With LDA, we obtain for substitutional mercury on the gallium site in IGZO (InGaZnO$_{4}$) in R3m, rhombohedral (1 in 4) (remark: doubtful: the moment doesn't fit the electron count, so bands are partly filled on this k-mesh) a M$_{tot}$ per cell of 0.500 Bohr magnetons and a highest spin magnetic moment among all atomic sites of 0.107 Bohr magnetons.
Calculations on S substituting for Cl in CsCl in Cmmm (under -3% of biaxial strain in the (110) plane, 12.5% S) with PBE yield a M$_{tot}$ per cell of 1 Bohr magnetons and a highest spin magnetic moment among all atomic sites of 0.716 Bohr magnetons.
Calculations on a neutral oxygen vacancy defect (next to 2 Sc) in TaScBa$_{2}$O$_{6}$ in P4/mmm, tetragonal (30-atom cell, from the pure elements) with MACE-MPA-0 (machine-learned potential) yield an energy of formation of 5.4 eV.
With HSEsol, we obtain for a (010) slab of B$_{3}$SbAs$_{2}$ in Imm2, orthorhombic (15.7 Å film) a valence band maximum below the vacuum level of 5.2 eV.
Calculations on the (11-20) surface of MgZnO2 in P3m1 (4.9 Å film) with HSE06@PBE yield a valence band maximum below the vacuum level of 7.0 eV.
Calculations on substitutional indium on the magnesium site in ZnMgCl$_{4}$ in C2/m, monoclinic (under +1.6% of biaxial strain in the (100) plane ({0001} on the underlying hexagonal axes), 1 in 6) with PBE+D3(BJ) yield a M$_{tot}$ per cell of 1 Bohr magnetons and a highest spin magnetic moment among all atomic sites of 0.311 Bohr magnetons.
Calculations on a sheet of Zr$_{2}$Hf$_{2}$Se$_{3}$S$_{5}$ with HSE06@PBE yield a theoretical electronic band gap of 1.6 eV.
Calculations on a (001) film of Ag (about 10 Å thick, with Ti for the outermost Ag) with PBEsol yield an electron work function of 4.3 eV.